Compound; Case; Theory; Remark; Initial-state Si 2p binding-energy shift from the perfect crystal (mean over 4 atoms 5.2 Å from the defect's centre) [eV]; Initial-state Si 2p binding-energy shift from the perfect crystal (one atom 5.3 Å from the defect's centre) [eV]; Initial-state Si 2p binding-energy shift from the perfect crystal (one atom 5.9 Å from the defect's centre) [eV]
zinc-blende Si0.5Ge0.5; complex formed by a Ga atom occupying a Si lattice site and a Sb atom occupying a Si lattice site, atomically ordered alloy, defect with charge q = 0; r2SCAN meta-GGA; "such values missed their lab check; one k-point can split like atoms by about 0.3 eV"; -0.10; 0.11; -0.13